Calculated properties

With LDA, we obtain for NbWTiC3 (Amm2, No. 38) an electronic density of states near the Fermi level (within about 0.2 eV) of 0.664 states/eV per atom.
With optB88-vdW, we obtain for SrCaPt2Ga (Imm2, No. 44) (ε_biax = -0.5% in the (010) plane) an electronic density of states near the Fermi level (within about 0.2 eV) of 0.397 states/eV per atom.
Calculations on Mg3Ir2ZnSi2 (P3m1, No. 156) with r²SCAN yield an electronic density of states near the Fermi level (within about 0.2 eV) of 0.189 states/eV per atom.
Calculations on TiVNb2N2 (Imm2, No. 44) with r2SCAN+SOC yield an electronic density of states near the Fermi level (within about 0.2 eV) of 0.679 states/eV per atom.